{"compound": "interstitial O near the interface of amorphous Al2O3 on amorphous InGa3Zn2O8", "system": "5.8 Å into the amorphous InGa3Zn2O8 from interface 1, bonded to 1 O at charge +2, bonded to 1 Ga + 2 In + 1 Zn at charge -2", "method": "HISS", "remark": "one site in one model; the same calculation in HSE06 missed its lab check", "transition level above valence band of amorphous InGa3Zn2O8 (+2/+1) [eV]": 1.28}
{"compound": "O vacancy with added S near the amorphous HfO2/amorphous InGa3Zn2O8 interface", "system": "0.2 Å into the a-HfO2 from interface 1", "method": "hybrid DFT (HSE06)", "remark": "one site in one model; a metastable level; the glass itself may hold the carrier; the passivant doesn't stay bonded at the defect; the defect moves or rebonds away from this site; includes a wider rearrangement of the stack; this method missed its lab check", "transition level above valence band of amorphous InGa3Zn2O8 (+5/+4) [eV]": 1.90}